Simulation summary

| Compound | Space group | System | Method | Remark | Result |
|---|---|---|---|---|---|
| amorphous In-Ga-O with In:Ga = 3:1 | - | O atom (bonded to 4 In at 2.17 to 2.31 Å), quenched structure 6, no defects | r2SCAN meta-GGA | such values missed their lab check; a learned potential made the glass | ¹⁷O quadrupolar coupling constant C_Q -1.75 MHz; electric-field-gradient (EFG) asymmetry η 0.73 |
| B on Si's site with added H near the interface of pseudomorphic Si0.75Ge0.25 on Si(001) | - | at a depth of 3.4 Å in the Si0.75Ge0.25 from interface 1 | HISS | one site in one model; shallow levels aren't counted | charge state stable throughout the band gap of Si0.75Ge0.25 0.00 e |
| amorphous Ga-Zn oxide (Ga:Zn = 1:5) | - | Zn atom (neighbours O at 1.95, 1.98, 1.99 and 2.09 Å; nearest metal Zn at 2.81 Å; 2.42 Å from the defect) at interstitial H (charge +1; as a hydroxyl; nearest metals Zn at 2.4 Å, Zn at 2.5 Å, Zn at 2.5 Å, Zn at 2.6 Å and Zn at 2.6 Å) | LAK ΔSCF on r2SCAN geometries | not checked against measurements; a learned potential made the glass; without the cell's charged background, about 0.2 eV higher per unit of positive charge | ΔEB(Zn 2p) with respect to the pristine-film Zn average 0.47 eV |
| amorphous In-Ga-O with In:Ga = 1:1 | - | O atom (bonded to 1 In and 2 Ga; 3.76 Å from the defect) at interstitial H (charge +1; as a hydroxyl; nearest metals Ga at 2.4 Å, Ga at 2.7 Å, In at 2.8 Å, In at 2.8 Å and In at 2.8 Å) | r2SCAN meta-GGA | such values missed their lab check; a learned potential made the glass | ¹⁷O quadrupolar coupling constant C_Q 5.00 MHz; electric-field-gradient (EFG) asymmetry η 0.27 |
| Co | P63/mmc | cleavage through a sheet of Au on Co sites in the (0001) plane, 4.78 Au per nm² or 1 per 4 primitive cells of the plane, neutral cell, cut between atomic planes 1.98 Å apart | r2SCAN on rescaled PBEsol geometries | the same calculation in PBEsol missed its lab check | change in relaxed cleavage energy per gold atom (energy of segregation from the crystal to the cleaved surface, negative means embrittlement) -1.25 eV; relative change in relaxed W_sep vs. the pure crystal -21.7 % |
| rutile stannic oxide | - | C_O defect, total spin moment of 0 μB in the 0 charge state and 1 μB in the -1 charge state | HISS | one charge is never the lowest (negative U); a lower electronic state was found; this method missed its lab check | ε(0/-1) − Ev 2.76 eV; Ec − ε(0/-1) 1.29 eV |
| H/Si(110) (H-capped everywhere but the reacting site) | - | band of the bend of SiH bonded to Ge and two Si (2 modes per cell) beside the reacting site before the step SiH3CH3(g) → SiH2CH3* + H* (at two bonded surface atoms (bare Ge and bare Ge)), 1.3 nm² supercell | r2SCAN+rVV10 | not checked against measurements | out-of-plane IR intensity per cell 1.3 km/mol |
| Ga on Hf's site near the interface of amorphous HfO2 on amorphous In3GaZn2O8 | - | 1.4 Å into the amorphous HfO2 from interface 1, at a site bonded to 6 O | HISS | one site in one model; the same calculation in HSE06 missed its lab check | trap energy ET − EV for the 0/-1 transition, with respect to the a-In3GaZn2O8 valence band 0.76 eV |
| ordered AlSb0.125As0.875 | F-43m | P_As defect, ordered alloy, 24g site, CN = 4 (Al), mean bond 2.47 Å | r2SCAN with HSE06 band edges | - | only thermodynamically stable charge state 0.00 e |
| zinc-blende aluminum arsenide | - | Te_As–Be_Al, charge state 0 | r2SCAN meta-GGA | - | average Bader charge of 3 As atoms 2.9 Å from the defect center -2.00 e; average Bader charge of 3 Al atoms 3.4 Å from the defect center 1.97 e; average Bader charge of 5 Al atoms 4.1 Å from the defect center 1.99 e; average Bader charge of 3 Al atoms 4.9 Å from the defect center 1.99 e |
| gas-phase abstraction by H from Nb(N(CH3)2)5, giving Nb(CH3NCH2)(N(CH3)2)4 + H2 | - | - | ωB97X-D3(BJ) | - | Hirshfeld stockholder charge on the first product's niobium atom 0.71 e; H–H bond distance (new bond, second product) 0.76 Å; MBO of the newly formed H–H bond in the second product 1.00 |
| hafnium dioxide | Pca21 | Ti_Hf defect, charge +2, spin 1, about C1 symmetry, nucleus: O with 2 Hf at 2.17 to 2.28 Å, 1 Ti at 2.25 Å and 1 O at 2.49 Å, with the most spin | DD-PBE0 on HSE06 geometries | a lower, rearranged state exists; the electron may be partly the host's own | ¹⁷O A_iso -22.6 MHz; electron–nuclear dipolar coupling constant T for ¹⁷O (A∥ = A_iso + 2T) -62.0 MHz; CQ(¹⁷O) -13.7 MHz; Voronoi atomic spin population ρ 0.832 electrons |